Computed values

beta-Si$_{3}$N$_{4}$, Fe substituting for Si (Fe$_{Si}$), net spin 5 μB at charge -1 and 4 μB at charge -2 by HSE06 (remark: such barriers missed their lab check, and real ones can be far lower) -> height of the crossing point above the initial-state minimum in the configuration coordinate diagram, electron capture at q = -1 1.03 eV, Marcus barrier for electron capture in charge state -1 0.90 eV
α-quartz SiO2(0001) with 9.7 geminal silanols per nm², ordered monolayer of the aminosilane C12H29NSi (O-H* + R-SiMe2(NMe2) → O-SiMe2R* + HNMe2, R = octyl) by rev-vdW-DF2 (remark: not checked against measurements; a small difference, which magnifies errors) -> ΔE$_{rxn}$ per additional molecule for a coverage change from 1.95 to 2.44 nm⁻² (exothermic if negative) -0.8 eV, ΔE$_{rxn}$ per additional molecule for a coverage change from 2.44 to 3.25 nm⁻² (exothermic if negative) 0.2 eV
Si–Si bond scission by HF$_{2}$⁻ in water for the silicon model cluster Si(SiH$_{3}$)(OH)$_{2}$–SiH$_{3}$, 3 further explicit waters, etchant at 1 mol/L, associative path by ωB97M-V/SMD//B3LYP-D4 (remark: this method missed its lab check) -> free energy of the pre-reaction complex with respect to the isolated reactants at 25 °C 13.8 kJ mol⁻¹, Gibbs energy change at 25 °C on going from the separated reactants to transition state 1 (Si-F formation accompanied by 2 H transfers) 43.3 kJ mol⁻¹, ΔG of the first intermediate (adduct) vs. separated reactants at 25 °C 29.2 kJ mol⁻¹, ΔG‡ of TS2 (Si–Si scission, 25 °C) measured from the separated reactants 46.8 kJ mol⁻¹, relative Gibbs energy ΔG of INT2 (bond cleaved, incoming group bound to the central atom, 25 °C, separated reactants as zero) 35.4 kJ mol⁻¹, ΔG(separated reactants → product complex) at 25 °C -112.0 kJ mol⁻¹
the aqueous equilibrium C2HO4⁻ ⇌ C2O4²⁻ + H⁺, ligand, in any protonation state: oxalate by r2SCAN-D4/SMD//B3LYP-D4 with 12 explicit outer waters (remark: the method's mean absolute error on like measurements is 2.0 log units) -> acid dissociation constant (pKa) at 25 °C 3.2
H/Ru(0001) (1 ML, fcc hollow), surface Ru atom (bonded to 2 H and 9 Ru, and to Al of the adsorbate; level with the adsorbate-free surface's top heavy atom; one of 2 alike) beside reacted AlMe2(OiPr) (split into C4H10AlO (on Ru) and CH4 (with H from the slab, with no bond to the surface)), coverage 0.99 per nm² by RPBE ΔSCF on r2SCAN+rVV10 geometries (remark: its lab check passed, but had no case like this; other products may be lower) -> E$_{B}$(Ru 3d5/2) (E$_{F}$ = 0, calibrated to one experimental line) 279.68 eV, Ru 3d5/2 CLS relative to the substrate component -0.31 eV
a-Al$_{2}$O$_{3}$ (7.2 OH/nm²), reaction [C2H3O2]* + WCl5 → Cl* + [C2H3O2]WCl4* at a full inhibitor layer of acetic acid (bound by AcOH + OH* → C2H3O2* + H2O; 5.4 per nm²), 1.11 nm² cell by HSE06-D3(BJ)//r2SCAN+rVV10 (remark: not checked against measurements; from a constrained structure, not a true saddle; one patch of a glass that a learned potential made; the reference layer relaxed to a lower form; the slab has a lower form) -> E$_{TS}$ − E(separated reactants) 0.93 eV, barrier height measured from the adsorbed state 2.37 eV
β-Ga2O3 (C2/m), vacancy of Ga next to a vacancy of O, charge -1, on the Ga site with 4 O at 1.84 to 1.87 Å, the Ga site with 4 O at 1.84 to 1.87 Å, the O site with 3 Ga at 1.84 to 1.94 Å and the Ga site with 4 O at 1.84 to 1.87 Å, atom: Ga with 6 O at 1.88 to 2.19 Å, part of the defect by r2SCAN -> ground-state Bader charge of Ga 1.96 e
polar o-HfO$_{2}$ (101) (bulk Pmn2_1, free-standing slab, 6 cation layers), indexed on a 3.4 × 5.1 × 3.8 Å cell, 1×2 cell, with 1 × (O²⁻ added on the positive face and O²⁻ taken off on the negative face) per 52 Å² cell by HSE06 on r2SCAN+rVV10 geometries (remark: not checked against measurements; it may have no barrier to the lower form; only metastable; the k-mesh can miss a band edge) -> ionization potential of the positively poled surface 8.58 eV, ionization energy of the negative polar surface 7.94 eV, electron affinity (positive polarization face) 3.96 eV, χ (P⁻ surface) 3.32 eV, calculated electronic band gap (counting any surface states) 4.6 eV
diamond cubic Si (No. 227), substitutional Se (Se$_{Si}$), charge +2 by HSE06 (partly with r2SCAN force constants) + T-matrix (remark: not checked against measurements; from a small supercell, whose images affect the defect strongly) -> frequency of resonant phonon scattering 7.1 THz
the reaction SiHF3* → SiHF2* + F* on Mo(321) by RPBE//rev-vdW-DF2 (remark: not checked against measurements) -> ΔE$_{rxn}$ (species adsorbed separately) -1.96 eV
NiAl (No. 221), B interstitial defect (B$_{i}$) by r2SCAN (remark: not checked against measurements) -> E$_{f}$ − E$_{f}$,min for B sites, Ni-rich limit bounded by zero native defect formation energy 1.89 eV, E$_{f}$ − E$_{f}$,min for B sites, Al-rich limit bounded by zero native defect formation energy 1.22 eV, ΔE$_{f}$ relative to the most stable B site (midpoint chemical potentials) 1.38 eV
gas-phase electron-impact dissociative ionization e + ReCl$_{2}$ → ReCl⁺ + Cl + 2e by PBE0-D3(BJ)//ωB97X-D3(BJ) (remark: not checked against measurements) -> thermochemical threshold E$_{th}$(0 K) 12.38 eV
surface decomposition of SiH$_{2}$Cl* to SiH$_{2}$* + Cl* on the Si termination of NiSi$_{2}$(111) by r2SCAN+rVV10//rev-vdW-DF2 (remark: the same calculation in rev-vdW-DF2 missed its lab check) -> activation barrier relative to the adsorbed reactant 0.75 eV
an isolated pair of neutral N atoms, lowest electronic state found, relative to the separate atoms by scalar-relativistic Hartree-Fock (remark: not checked against measurements) -> interaction energy ΔE$_{int}$ at 0.6 Å 67.07 eV, interaction energy ΔE$_{int}$ at 0.7 Å 27.68 eV, interaction energy ΔE$_{int}$ at 0.8 Å 7.953 eV, interaction energy ΔE$_{int}$ at 0.9 Å -1.176 eV, interaction energy ΔE$_{int}$ at 1 Å -4.596 eV
gaseous In(OAc), name: (acetato)indium by ωB97M-V//ωB97X-D3(BJ) -> In 5s contribution to the orbital from which the electron is removed in vertical ionisation 46 %, O 2p contribution to the orbital from which the electron is removed in vertical ionisation 33 %, In 5p contribution to the orbital from which the electron is removed in vertical ionisation 12 %, C 2p contribution to the orbital from which the electron is removed in vertical ionisation 5 %, root-mean-square radius of the orbital emptied on vertical ionisation 2.1 Å
7 at.% F-doped silica glass (SiOF) modeled as Si$_{36}$F$_{8}$O$_{68}$, reaction Si-O + HF → Si-F + H-O of one molecule with one Si-O bond, at one 1.62 Å bond picked as typical, with the attacked Si bonded to 4 O, and the leaving O to 2 Si at an angle of 142° to the bond by PBE0-D3(BJ) on r2SCAN+rVV10 geometries (remark: the glass is a bond-switching model) -> calculated Γ-point band gap of the cell before the molecule is introduced 8.47 eV, calculated Γ-point band gap of the supercell in the pre-reaction complex 8.45 eV, calculated E$_{g}$(Γ) at the transition state 8.38 eV, calculated zone-center band gap of the reacted supercell 8.43 eV
HF-assisted hydrolysis of the Si–N bond in the silicon nitride cluster model Si(NH$_{2}$)$_{3}$-N(SiH$_{3}$)$_{2}$ in aqueous solution, 3 further explicit waters, etchant at 1 mol/L, associative path by ωB97M-V/C-PCM//B3LYP-D4 (remark: this method missed its lab check; the change with temperature is unreliable; probably overstates the barrier, as another protonated group would leave first; ωB97M-V's Si-N barriers are far below those from measured etch rates) -> log10 of the per-bond transition state theory rate in s⁻¹ at 80 °C in 1 M etchant -1.4
amorphous In-Ga-Zn oxide (In:Ga:Zn = 3:1:1), O atom (neighbours Ga at 1.84 Å (which has 4 O), Zn at 1.97 Å (4 O), In at 2.21 Å (6 O)), defect-free, quenched sample 3, 1 eV broadening, energy scale calibrated to ZnO's measured peak by LAK with a full core hole on r2SCAN geometries (remark: such values missed their lab check; a learned potential made the glass) -> leading-edge position of the O K-edge XAS at σ$_{abs}$ = 0.25 Mb 531.84 eV, center of gravity of the O K-edge absorption from 528 to 548 eV 538.59 eV, energy position of peak 1 of 4 in the O K-edge X-ray absorption near-edge structure 533.8 eV, O K-edge absorption peak energy (2nd of 4 peaks) 536.7 eV, energy position of peak 3 of 4 in the O K-edge absorption spectrum 538.3 eV, energy position of peak 4 of 4 in the O K-edge X-ray absorption near-edge structure 541.9 eV
gaseous SiHBrI, name: bromoiodosilyl radical by ωB97X-D3(BJ) -> Si–H interatomic distance 1.485 Å, Si–Br interatomic distance 2.207 Å, Si–I interatomic distance 2.408 Å, bromine–silicon–hydrogen angle 107 degrees, bromine–silicon–iodine angle 111 degrees, hydrogen–silicon–iodine angle 109 degrees
Cu2O(100) with 5.6 bridging OH per nm² (a model of copper's native oxide), reaction O-H* + Mo(C6H6)2 → O-Mo(C6H6)(C6H6·H)*, 1.43 nm² cell, gas at 10 Pa by transition-state theory on optB88-vdW//r2SCAN+rVV10 (remark: r2SCAN+rVV10 missed its lab check on sticking probabilities; a lower path may exist; with estimated vibrations) -> log10 k$_{fwd}$ (k$_{fwd}$ in s⁻¹, adsorbed reactant) at 250 °C -0.5
InGaZnO$_{4}$ (No. 10), Hf substituting for In next to a Zn-on-Ga antisite defect (Hf$_{In}$–Zn$_{Ga}$), with its cations ordered, in its lowest form at each charge by DD-r2SCAN (remark: the supercell may bias an open shell's anisotropy; not checked against measurements) -> strain derivative of the defect formation energy, dE_f/dε, for biaxial tension in the (001) plane, q = +1, E$_{F}$ at the VBM 16 meV/%, strain derivative of the defect formation energy under uniaxial tension along [100], charge state +1, Fermi level at the VBM -15 meV/%
wurtzite InN (P63mc), O on N's site, charge +1 by HSE06 -> nearest-neighbor O–In distance (3 In atoms) 2.23 Å, harmonic oxygen–indium stretch constant for the 3 closest indium atoms 2.7 eV/Å², O–In distance (4th nearest In atom) 2.25 Å, spring constant along the line from oxygen to the 4th closest indium atom 2.4 eV/Å²
normal O site near the interface of an amorphous HfO$_{2}$ film on amorphous In$_{2}$O$_{3}$, 5.4 Å into the amorphous HfO2 from interface 1, total charge +1, reaction: O-H → H on another O, sought towards the channel's middle by HSE06 (remark: one path at one site in one model; not checked against measurements) -> activation energy of the forward reaction 0.45 eV, reverse barrier 0.80 eV, energy change of the reaction (products minus reactants) -0.36 eV
polar orthorhombic (Pca21) HfO2 with Lu on 12.5% of the cation sites and Ta on 12.5% of the cation sites, stress-free, one quasi-random Hf24Lu4Ta4O64 cell, uniform polarization reversal with the polar and spacer layers swapping roles by r2SCAN (remark: not checked against measurements) -> energy of the switched state referenced to the as-built state, dopants staying on the same sites -4.9 meV per formula unit, half the switched polarization along c 51.5 μC/cm2